Computed values

## Ta(110) (clean surface), surface Ta atom (bonded to 10 Ta, and to 2 C and Mo of the adsorbate; 0.1 Å above the adsorbate-free surface's top heavy atom) beside the adsorbed product of the step Mo(CO)6 → Mo(CO)5* + CO*, surface coverage 0.81 nm⁻²
RPBE ΔSCF on r2SCAN+rVV10 geometries results
remark: its lab check passed, but had no case like this; the product may have lower forms
BE(Ta 4f7/2) relative to the Fermi edge with single-line experimental calibration: 22.28 eV
E<sub>B</sub>(Ta 4f7/2) − E<sub>B</sub>(substrate Ta 4f7/2): 0.71 eV

## bare θ-TaN(0001), ending in Ta, surface Ta atom (bonded to 3 N, and to O of the adsorbate; level with the adsorbate-free surface's top heavy atom; one of 3 alike) beside reacted iPrOH (split into C3H7O (on Ta) and H (on Ta)), coverage 1.12 per nm²
PBEsol ΔSCF on r2SCAN+rVV10 geometries results
remark: its lab check passed, but had no case like this; the surface is metastable, as it has a lower form; its calibration, in a metal, may not carry over; other products may be lower
BE(Ta 4f7/2) relative to the Fermi edge with single-line experimental calibration: 22.85 eV